Computed values

Crystal  System  Method  Remark  Result
W at the coincidence interface of Ir(111) with N-terminated WC-type TaN(0001)  one solute atom per 1.02 nm², matched at 16:13 surface cells, rotated by 13.9°, TaN strained by 2.7% and 2.7%  r2SCAN  not checked against measurements; an idealized interface, with no sites tried inside the TaN; the fracture surfaces are metastable  solute free-surface segregation energy, TaN fracture surface vs bulk Ir substitutional site (negative if favourable) 1.09 eV
an intermediate of the gas-phase ligand exchange ScBr3 + Al(C2H5)3 → Sc(C2H5)Br2 + Al(C2H5)2Br  singlet, with both the old and the new bonds  r2SCAN-D4//ωB97X-D3(BJ)  not checked against measurements  relative enthalpy ΔH at 298 K (isolated reactants taken as zero) -152.6 kJ/mol